the aqueous cleavage of the Si-N bond of Si(NH2)2(OH)-NHSiH3 (a cluster model of silicon nitride) by water, 3 further explicit waters, in pure water, associative path / ωB97M-V/C-PCM//B3LYP-D4 (remark: this method missed its lab check; the change with temperature is unreliable; ωB97M-V's Si-N barriers are far below those from measured etch rates) / log10 of the Eyring rate constant per bond (s⁻¹) in pure water at 80 °C: 1.2 / log10 of the Eyring rate constant per bond (s⁻¹) in pure water at 160 °C: 2.0
aqueous-phase attack of the HF2⁻ ion that cleaves the Si–N bond of Si(NH2)3-N(SiH3)2 (a cluster representing silicon nitride), 3 extra explicit H2O, [etchant] = 1 M, associative pathway / ωB97M-V/C-PCM//B3LYP-D4 (remark: this method missed its lab check; the change with temperature is unreliable; probably overstates the barrier, as another protonated group would leave first; ωB97M-V's Si-N barriers are far below those from measured etch rates) / log10(k_Eyring/s⁻¹) per bond at 80 °C with 1 mol/L etchant: -2.5
the aqueous cleavage of the Ga-O bond of Ga(OH)2(H2O)-OGa(OH)2(H2O) (a cluster model of Ga2O3) by HBr, 3 further explicit waters, etchant at 1 mol/L, its parts already together, a path on which the metal first binds the new group / LC-ωPBE-D3(BJ)/SMD//B3LYP-D4 (remark: this method missed its lab check; the change with temperature is unreliable; the metal has fewer neighbors than in many solids, so may react far more easily than its film; the metal may hold too few waters; ωB97M-V's barriers on metals are below measured ones; forms with a further bridge, which can be much lower, were left out) / log10 of the per-bond transition state theory rate in s⁻¹ at 80 °C with 1 M preformed etchant complex: 7.1
Si–O bond-breaking reaction between H3PO4 and the borosilicate glass model anion SiF3-OB(OH)3⁻ under aqueous conditions, 3 extra explicit H2O, [etchant] = 1 M, associative pathway / ωB97M-V/C-PCM//B3LYP-D4 (remark: this method missed its lab check; the change with temperature is unreliable) / log10(k_Eyring/s⁻¹) per bond at 80 °C with 1 mol/L etchant: 6.8 / log10(k_Eyring/s⁻¹) per bond at 160 °C with 1 mol/L etchant: 5.7